Q: What does HSE06 on r²SCAN+rVV10 geometries give for Gd-substituted GaN in the layered hexagonal phase, kept flat, with Gd at 33.3% cation-site occupancy (epitaxial constraint: wurtzite-phase (0001), biaxial strain -3%, single quasirandom configuration, Ga32Gd16N48) (remark: this method missed its lab check; 4f levels left out)?
A: The calculated band gap Eg (counting any defect levels) is 2.0 eV.

Q: What does r²SCAN give for an In atom (bonded to 5 O; to 6 O without the defect; 3.98 Å from the defect) at an O vacancy with one H 4.4 Å away (charge +1; as H on metal; the missing O was bonded to 2 Ga and 1 Zn; the metals nearest to the vacant site are Ga at 1.8 Å, Ga at 2.0 Å, Zn at 2.7 Å, Zn at 2.9 Å and Zn at 3.2 Å) in amorphous phase of InGaZnO4 (3 K/ps quench) (remark: not checked against measurements; a learned potential made the glass; without the cell's charged background, about 0.2 eV higher per unit of positive charge; with the core hole its sign may differ)?
A: The initial-state In 1s binding energy relative to the average for indium in the defect-free film is 0.07 eV and the In 1s binding energy shift without final-state effects, relative to the same atom in the absence of the defect is 0.56 eV.

Q: What does DD-r²SCAN give for aluminum-site osmium (Os_Al) in 2H-AlN (M_tot = 1 μ_B at q = +2, M_tot = 0 μ_B at q = +1) (remark: such barriers missed their lab check, and real ones can be far lower)?
A: The Marcus barrier height for hole trapping at the defect with charge +1 is 0.46 eV.

Task: estimate the HSE06 on r²SCAN geometries result for an O atom (bonded to 1 In and 2 Ga; 2.97 Å from the defect) at an O vacancy holding one H (charge -1; as H on metal; the missing O was bonded to 1 In, 1 Ga and 1 Zn; nearest metals In at 1.7 Å, Ga at 1.8 Å, Ga at 2.7 Å, Ga at 3.1 Å and In at 3.7 Å) in amorphous In-Ga-Zn oxide (In:Ga:Zn = 3:2:1) (remark: such values missed their lab check; a learned potential made the glass; metals trap two of the electrons, and in HSE06 such forms are almost never as stable as charge +1; includes a lasting rearrangement of the glass).
Answer: ¹⁷O QCC (C_Q) 5.40 MHz